{"compound": "InGaZnO₄ in the amorphous phase", "system": "In atom (neighbours O at 2.05, 2.11, 2.15, 2.15 and 2.26 Å; nearest metal Zn at 3.02 Å; 3.24 Å from the defect) at interstitial H (charge 0; as H on metal; nearest metals Zn at 1.7 Å, Zn at 1.8 Å, In at 2.4 Å, Zn at 2.5 Å and In at 3.2 Å)", "method": "r2SCAN", "remark": "a learned potential made the glass; this method's Ga and In couplings were 30 to 70% too small in two measured radicals; the isotropic part lacks core polarization; this form is never the stable one in HSE06", "A_iso(¹¹⁵In) [MHz]": -35.7, "weakest principal hyperfine coupling to the indium-115 nucleus [MHz]": -34.4, "¹¹⁵In HFCC (intermediate-magnitude principal component) [MHz]": -35.2, "¹¹⁵In hyperfine coupling tensor principal component (largest in magnitude) [MHz]": -37.6}